formula	symmetry	functional	remark	result
C₃H₅KN₄O₃S	P2₁/c, monoclinic	r2SCAN+rVV10	-	electron mass within layers 6.2 m_e; electron density of states mass 8.3 m_e; effective density of conduction states at 300 K 6e+20 per cm³; distance to the next conduction band 0.00 eV; hole mass 16 m_e; hole mass within layers 10 m_e
Ba₂ScRhO₆	Fm-3m, cubic	r²SCAN	-	electrons per atom (filled shells, O 2p) 5.0; band centre from the Fermi level (filled shells, O 2p) -2.76 eV
K7O2I3	Cmmm	r2SCAN+rVV10	-	hole mass (along c) 0.72 m_e; hole mass (along a) 6.5 m_e
AgHg2InSe4	I-42m	r2SCAN+rVV10	-	colour CIELAB (L*) 63; colour CIELAB (a*) -3; colour CIELAB (b*) 6; colour CIELAB (C*) 7
Sc₄Ru₃Pt	R-3m, rhombohedral	r²SCAN	-	states at the Fermi level 0.47 per eV per atom
MnNbVO₆	Pca2₁, orthorhombic	r2SCAN+U	-	energy above hull 11 meV/atom; density 4.93 g/cm³
C₁₂H₂₀N₂OSi	P2₁, monoclinic	r2SCAN+rVV10	-	field gradient Vzz (Si) 4.52 ×10²¹ V/m²; field gradient's asymmetry (Si) 0.16; field gradient Vzz (O) 16.3 ×10²¹ V/m²; field gradient's asymmetry (O) 0.42; quadrupole coupling size (O) 10.1 MHz; highest NQR line (O) 2.93 MHz
Ba3WN3	P63/m	r2SCAN+rVV10	-	absorption of a small sphere in water (400 to 700 nm) 8.2 μm²/μm³; absorption of a small sphere in water (700 to 1350 nm) 5.9 μm²/μm³
CaFe₂Al₂B	P4/mmm, tetragonal	r²SCAN	-	states at the Fermi level 0.45 per eV per atom
Pb₂GeBr₆	P-31m, trigonal	r2SCAN+rVV10	-	mean electron effective mass 0.42 electron masses
Ta₂Mn₃Ir	R-3m, rhombohedral	r²SCAN	With all its spins parallel, the crystal lies 63 meV per spin above this order in r2SCAN, which is far less than in the model. So its spins don't follow the model, and none of these values can be relied on	mean spins with what they induce (Mn) 2.63 μB
TiH2I3	P63/mmc	HSE	-	calculated least direct gap 2.17 eV; calculated band gap with spin-orbit coupling 2.10 eV